Compound  Symmetry  Method  Result
YZrRh  #59  r²SCAN  main component V$_{zz}$ of the EFG tensor at Rh -13.5 ×10²¹ V/m²; quadrupole asymmetry parameter for rhodium 0.10
RbBe$_{2}$ScCl$_{8}$  #148  r²SCAN+rVV10  magnitude of the Be quadrupole coupling constant 0.474 MHz; max. NQR freq. (Be) 0.237 MHz; main component V$_{zz}$ of the EFG tensor at Sc -0.35 ×10²¹ V/m²; quadrupole asymmetry parameter for scandium 0.00; magnitude of the Sc quadrupole coupling constant 1.86 MHz; max. NQR freq. (Sc) 0.398 MHz
Cs$_{3}$Sc$_{2}$HfTe$_{6}$  #12  r²SCAN+rVV10  E$_{f}$ -1.3 eV/atom
CsTlTcBr$_{6}$  #5  r²SCAN+rVV10  modulus of the Tc atomic spin moment with SO coupling 2.13 μB
La5ZnSe4  I4/mmm  r²SCAN+rVV10  ⟨V$_{Bader}$⟩(La) 24.2 Å3; ⟨V$_{Bader}$⟩(Zn) 32.4 Å3; ⟨V$_{Bader}$⟩(Se) 32.9 Å3
Sc$_{5}$MgNi$_{6}$  #71  r²SCAN  reflectance at a wavelength of 450 nm 37 %; reflectance at a wavelength of 550 nm 35 %; reflectance at a wavelength of 633 nm 46 %; reflectance at a wavelength of 650 nm 48 %
Li$_{2}$PbSiSe$_{2}$S$_{2}$  #5  r²SCAN + spin-orbit coupling  spin splitting ΔE$_{VB}$ 22 meV; spin-splitting coefficient α$_{VB}$ 0.14 eV Å; conduction-band spin splitting 810 meV
CaFe$_{3}$O(PO$_{4}$)$_{3}$  #11  r²SCAN+U  Curie–Weiss temperature -354 K
Ca$_{2}$Ga$_{3}$Ge  #25  r²SCAN  occupation n_4s per Ga atom 1.1; gallium 4s band centre (filled states only, Fermi level at zero) -7.21 eV; occupation n_4p per Ga atom 2.7; gallium 4p band centre (filled states only, Fermi level at zero) -2.85 eV; occupation n_4s per Ge atom 1.3; germanium 4s band centre (filled states only, Fermi level at zero) -9.23 eV
BiXeF9  P-1  r²SCAN+rVV10  first-order pressure coefficient of the electronic gap -56.4 meV/GPa; computed volume deformation potential of the band gap a$_{V}$ 1.02 eV; computed slope of the minimum direct gap vs. ln(V/V$_{0}$) 1.09 eV; bulk modulus 18.2 GPa
Rb$_{2}$HoYO$_{4}$  #164  r²SCAN  m$_{e}$* in the ab plane 0.61 m_e; conduction-band effective mass along c 0.68 m_e
double perovskite Gd$_{2}$MgIrO$_{6}$  -  r²SCAN  main component V$_{zz}$ of the EFG tensor at Gd -12.8 ×10²¹ V/m²; quadrupole asymmetry parameter for gadolinium 0.28; magnitude of the Gd quadrupole coupling constant 393 MHz; max. NQR freq. (Gd) 199 MHz; main component V$_{zz}$ of the EFG tensor at Mg 0.75 ×10²¹ V/m²; quadrupole asymmetry parameter for magnesium 0.40
RhPtZn  #6  r²SCAN  density of states at the Fermi energy including spin-orbit interaction 0.62 per eV per atom; cohesion energy calculated with SO coupling 4.30 eV/atom
Ag$_{2}$BiS$_{3}$  #2  r²SCAN  elastic tensor component C$_{45}$ 1.0 GPa; elastic tensor component C$_{46}$ -1.2 GPa; elastic tensor component C$_{56}$ 1.1 GPa
szmikite (MnSO$_{4}$·H$_{2}$O)  -  r²SCAN+U  occupation n_3d per Mn atom 5.2; barycentre of the filled part of the Mn 3d band referenced to the valence band edge E$_{v}$ -2.17 eV; occupation n_1s per H atom 0.4; barycentre of the filled part of the H 1s band referenced to the valence band edge E$_{v}$ -8.70 eV; occupation n_3p per S atom 1.2; barycentre of the filled part of the S 3p band referenced to the valence band edge E$_{v}$ -7.38 eV
Sc2MnSi  Amm2  r²SCAN  shear elastic modulus 42.9 GPa; Young's modulus 108 GPa; Poisson's ratio ν 0.26; density 3.82 g/cm^3; bulk modulus 68.2 GPa; universal elastic anisotropy index 3.4